## adsorbed BBB on Ru(0001)
rev-vdW-DF2 results
remark: this method missed its lab check
energy of formation from BH₃(g) and H₂(g): -4.02 eV

## Cl_O defect in a-In-Zn-O (In/Zn = 1/5), at an O site originally bonded to Zn at 1.94 Å, Zn at 1.94 Å, Zn at 2.03 Å, Zn at 2.14 Å, Fermi level at the conduction band minimum, against ½Cl2 and ½O2
HSE06 results
remark: a learned potential made the glass; not checked against measurements; one site in one model; includes a lasting rearrangement of the glass
defect formation energy E^f[X^q] for q = -1: 3.33 eV

## Cl interstitial in an amorphous In-Zn mixed oxide (In:Zn = 1:3 by moles of metal), at a site where it rests at charge -1 as a chloride ion, with Cl bonded to Zn at 2.37 Å, Zn at 2.56 Å, Zn at 2.73 Å, Zn at 2.74 Å, Zn at 2.79 Å, Zn at 2.84 Å, Fermi level at the conduction band minimum, against ½Cl2
r2SCAN results
remark: a learned potential made the glass; not checked against measurements; one site in one model; includes a lasting rearrangement of the glass
defect formation energy E^f[X^q] for q = -1: -0.07 eV

## an interstitial N2 molecule in amorphous In-Ga oxide (In:Ga = 1:5), at a site beside a void where it rests at charge 0 as an N2 molecule, with N bonded to no metal, and N bonded to no metal, Fermi level at the conduction band minimum, against N2 gas
r2SCAN results
remark: a learned potential made the glass; not checked against measurements; without dispersion; one site in one model
defect formation energy E^f[X^q] for q = 0: 1.03 eV

## F_O defect in a-In-Ga-Zn-O with a cation ratio of In:Ga:Zn = 2:3:1, at an O site originally bonded to Ga at 1.86 Å, Zn at 2.05 Å, In at 2.10 Å, In at 2.30 Å, Fermi level at the conduction band minimum, against ½F2 and ½O2
r2SCAN results
remark: a learned potential made the glass; not checked against measurements; one site in one model
defect formation energy E^f[X^q] for q = +1: -0.91 eV
defect formation energy E^f[X^q] for q = -1: 1.62 eV

## single N-for-O substitution in amorphous-phase Ga₂O₃, at an O site originally bonded to Ga at 1.86 Å, Ga at 1.86 Å, Ga at 1.91 Å, Fermi level at the conduction band minimum, against ½N2 and ½O2
HISS results
remark: a learned potential made the glass; not checked against measurements, and a related check on crystals missed; a single hole may be bound too weakly; one site in one model
defect formation energy E^f[X^q] for q = 0: 5.08 eV

## adsorbed CH₃CH(CH₃)NC(CH₃)O on Cu(111)
optB88-vdW//rev-vdW-DF2 results
remark: the same calculation in rev-vdW-DF2 missed its lab check
formation energy w.r.t. CH₄(g) + H₂O(g) + NH₃(g) + H₂(g): 3.54 eV

## CHC* on Si-terminated IrSi(011) (setting with b < a < c)
RPBE//rev-vdW-DF2 results
remark: the same calculation in rev-vdW-DF2 missed its lab check
energy of formation from CH₄(g) and H₂(g): 3.82 eV